crystal, symmetry, case, functional, remark, result
Nb3VO8, Pm, -, SevenNet-l3i5 (machine-learned potential), -, maximum zone-centre phonon frequency ω_max of the modelled cell 801.5 1/cm
triclinic CoY₆I₁₀, "P1̄, No. 2", "neutral Li at an interstitial site (Liᵢ), 34-atom supercell", r2SCAN, -, cell spin magnetic moment 1 μ_B; largest local magnetic moment (spin contribution) 0.478 μ_B
orthorhombic Hf₂CaSrO₆, "Imm2, No. 44", "neutral O vacancy defect (Vac_{O}) (site 1 of 3), 30-atom simulation cell, with respect to the elemental phases", r2SCAN, doubtful, formation enthalpy 7.1 eV
trigonal PtRuBaO₆, "P312, No. 149", -, MACE-MPA-0 (machine-learned potential), -, E_f -1.4 eV atom⁻¹
tetragonal Rh₅Sc₂P₂, "P4/mmm, No. 123", "neutral antisite Sc on the P sublattice (Sc_{P}), 36-atom simulation cell, with respect to the elemental phases", LDA, doubtful: it includes the strain energy of another functional's geometry, formation enthalpy 2.4 eV
(110)-oriented tetragonal AlCuIrRu surface, "P4mm, No. 99", d_slab = 6.1 Å, r2SCAN, -, theoretical bandgap energy 0.0 eV
moganite (SiO₂), -, "Br on the O site (Br_{O}) (site 1 of 3), site fraction 1/24", r²SCAN+D3(BJ), -, cell spin magnetic moment 1 μ_B; largest local magnetic moment (spin contribution) 0.139 μ_B
CuMoO4, Cmcm, -, HSE06, -, electron effective mass 3.25 m₀
monoclinic Sn₃CdO₄, "P2₁/m, No. 11", "neutral antisite Cd on the Sn sublattice (Cd_{Sn}) (site 2 of 3), 32-atom supercell", HSE06, -, theoretical widest DOS gap near the Fermi level E_F 0.894 eV; theoretical occupied-unoccupied gap 0.894 eV
monoclinic AuPt₃Hf₄, "Pm, No. 6", -, PBEsol, -, electronic DOS in a window of about ±0.4 eV centered on the Fermi energy 0.658 states/eV per atom
tetragonal ZrSe, "I4₁md, No. 109", -, r2SCAN, doubtful, extinction coefficient κ (λ = 589 nm) 2.642
(010)-oriented monoclinic In₂Mg surface, "Cm, No. 8", d_slab = 10.0 Å, HSE06, doubtful: it includes the strain energy of another functional's geometry, E_surf 0.5 J/m^2
(100)-oriented monoclinic Ti₄CO₅ surface, "C2/m, No. 12", d_slab = 6.1 Å, r2SCAN, -, work function Φ 3.1 eV
Mn2Pd3Cu, P4/mmm, -, PBEsol, not the ground state, total magnetic moment per atom 1.5 Bohr magnetons per atom
monoclinic Pt₄SSe₄Te₃, "Pm, No. 6", "neutral antisite Pt on the Se sublattice (Pt_{Se}) (site 1 of 4), 24-atom simulation cell, with respect to the elemental phases", rev-vdW-DF2, doubtful: it includes the strain energy of another functional's geometry, formation enthalpy 1.1 eV
orthorhombic TlSbO₄, "Cmmm, No. 65", -, SOGGA, -, volume 13 Å^3/atom